DFT results

HfW2MoSi4 (Pm)
functional: TM
density of states within about 0.2 eV of the Fermi level: 0.446 states/eV per atom

ScZrW4 (F-43m), -2.25% (111) biaxial strain, out-of-plane dimension fixed
functional: vdW-DF3-opt2
density of states within about 0.2 eV of the Fermi level: 0.640 states/eV per atom
energy relative to the unstrained cell: 28.90 meV/atom
mean in-plane stress, positive in tension: -11.82 GPa

Co2FePd5 (I4/mmm)
functional: PBEsol+SOC
density of states within about 0.2 eV of the Fermi level: 0.991 states/eV per atom
largest spin moment on one atom: 3.186 μB
largest orbital moment on one atom, in size: 0.110 μB

RhPdAg4 (Pmmm)
functional: BLYP
density of states within about 0.2 eV of the Fermi level: 0.530 states/eV per atom
spin polarisation near the Fermi level: -27.23 %
largest spin moment on one atom: 0.500 μB

ordered Hf0.5Zr0.5Se1.5Te0.5 (P3m1)
functional: HSE06+D3(BJ)
density of states within about 0.2 eV of the Fermi level: 0.123 states/eV per atom

CsCl-type VRu, +1% (110) biaxial strain
functional: r2SCAN+D3(BJ)-ATM
density of states within about 0.2 eV of the Fermi level: 1.545 states/eV per atom
mean Fermi velocity: 3.127 10⁵ m/s
energy relative to the unstrained cell: 3.328 meV/atom
mean in-plane stress, positive in tension: 3.788 GPa

LaPdGa2Si (I4mm)
functional: DFT (PBEsol)
density of states within about 0.2 eV of the Fermi level: 0.328 states/eV per atom
shear modulus (Hill average): 46.51 GPa
Young's modulus (Hill average): 120.6 GPa
elastic constant C11: 143.4 GPa
elastic constant C12: 71.48 GPa
elastic constant C13: 77.92 GPa

VRuPtAu (Pmmm), -1.5% biaxial strain in the (100) plane
functional: r2SCAN meta-GGA
remark: doubtful
density of states within about 0.2 eV of the Fermi level: 0.760 states/eV per atom
mean Fermi velocity: 3.293 10⁵ m/s
spin polarisation near the Fermi level: 73.97 %
largest spin moment on one atom: 1.691 μB
energy relative to the unstrained cell: 6.273 meV/atom
mean in-plane stress, positive in tension: -4.720 GPa

La3AlO (Pm-3m), +3.38% shear strain between [110] and [001]
functional: mBEEF
density of states within about 0.2 eV of the Fermi level: 0.620 states/eV per atom
energy relative to the unstrained cell: 2.764 meV/atom
shear stress: 1.105 GPa

Rb2WOCl5 (I4mm)
functional: HSEsol
density of states within about 0.2 eV of the Fermi level: 0.377 states/eV per atom

PtAuIn (Imma)
functional: r2SCAN meta-GGA
density of states within about 0.2 eV of the Fermi level: 0.178 states/eV per atom
shear modulus (Hill average): 48.49 GPa
Young's modulus (Hill average): 128.6 GPa
Poisson's ratio (Hill average): 0.326
longitudinal speed of sound in a polycrystal: 3.750 km/s
transverse speed of sound in a polycrystal: 1.905 km/s

Ag2SnSb2 (R-3m)
functional: LDA (VWN)
density of states within about 0.2 eV of the Fermi level: 0.496 states/eV per atom

WTlOBr4 (C2/m), +1.6% (100) biaxial strain, out-of-plane dimension fixed
functional: r2SCAN meta-GGA
density of states within about 0.2 eV of the Fermi level: 0.878 states/eV per atom

TiPt5 (Cmmm)
functional: HSE06 hybrid DFT
density of states within about 0.2 eV of the Fermi level: 0.572 states/eV per atom

ZrAuZn2 (Fm-3m), fixed TiAuZn2 cell
functional: r2SCAN meta-GGA
density of states within about 0.2 eV of the Fermi level: 0.438 states/eV per atom
mean Fermi velocity: 5.000 10⁵ m/s
Drude plasma energy (mean over directions): 4.786 eV
resistivity times mean free path, ρλ (mean over directions): 12.30 10⁻¹⁶ Ω m²

Co2Sn2Si (P-3m1)
functional: r2SCAN meta-GGA
density of states within about 0.2 eV of the Fermi level: 0.601 states/eV per atom
Drude plasma energy (mean over directions): 4.931 eV
Drude plasma energy (in the basal plane): 5.417 eV
resistivity times mean free path, ρλ (mean over directions): 11.54 10⁻¹⁶ Ω m²
resistivity times mean free path, ρλ (in the basal plane): 9.810 10⁻¹⁶ Ω m²